Simulation summary

Compound, Case, Theory, Remark, Result
reaction Ir(acac)3(g) + 9/2 Zn(C2H5)2(g) → Ir(s) + 9/2 Zn(g) + 27/2 C2H4(g) + 6 CO(g) + 6 H2(g), acac: acetylacetonate, optB88-vdW//rev-vdW-DF2, "this method missed its lab check, putting depositions too far uphill", "ΔEel for the reaction 18.43 eV; reaction free energy ΔG(T = 200 °C, pi = 1 bar for each gas) -0.26 eV; reaction free energy ΔG(T = 300 °C, pi = 1 bar for each gas) -3.66 eV; reaction free energy ΔG(T = 400 °C, pi = 1 bar for each gas) -7.03 eV"
Mo(110) with one threefold-site O atom per two top-layer Mo atoms (2×1 periodicity), "C atom (in CH3O; bonded to 3 H and O) of reacted SiMe3(OMe) (split into C3H9Si (on O) and CH3O (on Mo)), surface concentration Γ = 0.89 nm⁻²", r2SCAN ΔSCF on r2SCAN+rVV10 geometries, not checked against measurements; other products may be lower, "core-level C 1s binding-energy shift (relative to C bonded to 3 H and O in gaseous SiMe3(OMe), after adding the adsorbate-free surface's work function) -0.86 eV; initial-state part of the C 1s shift (relative to C bonded to 3 H and O in gaseous SiMe3(OMe), after adding the adsorbate-free surface's work function) 1.52 eV; final-state (screening) part of the C 1s shift (relative to C bonded to 3 H and O in gaseous SiMe3(OMe), after adding the adsorbate-free surface's work function) -2.38 eV"